## free-standing wurtzite (P6_3mc) AlN(0001) slab with 7 cation layers, 2×2 cell, with 3 × (OH⁻ added on the positive face and H⁺ added on the negative face), doped with 1 Ga for Al per 33 Å² cell, dopants in the outermost cation layer at the polarization's positive face
r2SCAN+rVV10 results
remark: this method missed its lab check
Ga segregation energy relative to the film centre, negative when favourable: 0.040 eV per Ga

## freestanding rutile-type TiO2 (P42/mnm) nanosheet with (110) faces and a thickness of 6 cation layers, 2×1 cell, bare, doped with 2 Ga for Ti and 1 O vacancy per 38 Å² cell, dopants in the second cation layer
LDA on r2SCAN+rVV10 geometries results
remark: the same calculation in r2SCAN+rVV10 missed its lab check
Ga segregation energy relative to the film centre, negative when favourable: 0.044 eV per Ga